First-principles data

At the RPBE level, Co at the coincidence interface of Ru(0001) with Ta-terminated WC-type TaN(0001) (one solute atom per 1.01 nm², matched at 16:13 surface cells, rotated by 13.9°, TaN strained by 2.2% and 2.2%) (remark: the same calculation in r2SCAN missed its lab check; an idealized interface, with no sites tried inside the TaN; the conductor would break within itself first) shows a Rice-Wang change in the work of separation per solute atom (negative if embrittling) (solute on the TaN fracture surface) of -0.06 eV.